Calculated properties

Calculations on O1-NiO2 (space group P-3m1) (+0.5% biaxial strain in the (0001) plane) with DFT-LDA yield a calculated energy band gap of 0.7 eV.
With GFN1-xTB (tight binding), we obtain for trigonal Ga2AlAs3 (space group P3m1) (+2.4% equibiaxial strain in (0001)) a volume per atom of 24 Å³ per atom.
With PET-OMat-S (machine-learned potential), we obtain for rhombohedral TiSn3S8 (space group R-3m) a lowest zone-center optical phonon frequency (negative if imaginary) of 35.46 cm^-1.
With r²SCAN, we obtain for cubic CdZrO3 (space group Pm-3m) (constrained to the CaZrO3 lattice) (remark: without LO-TO splitting) a maximum zone-center phonon frequency (no LO-TO splitting) of 611 cm^-1.